| formula | system | functional | remark | initial-state contribution to the O 1s binding energy shift from the average over O atoms in the defect-free film [eV] | initial-state oxygen 1s core-electron binding energy minus that of the same atom without the defect [eV] |
|---|---|---|---|---|---|
| low-density amorphous structure of InGaZnO4 at 5.24 grams per cubic centimetre | O atom (neighbours Ga at 1.88 Å (which has 3 O), Ga at 1.88 Å (4 O), Zn at 2.08 Å (4 O), Zn at 2.34 Å (4 O); 2.84 Å from the defect) at an O vacancy holding one H (charge +1; as H on metal; the missing O was bonded to 1 In, 1 Ga and 1 Zn; nearest metals Ga at 1.5 Å, Zn at 2.4 Å, In at 3.3 Å, Zn at 3.4 Å and Zn at 3.4 Å) | DFT (r2SCAN) | not checked against measurements; a learned potential made the glass; without the cell's charged background, about 0.2 eV higher per unit of positive charge; with the core hole its sign may differ | 0.81 | 0.40 |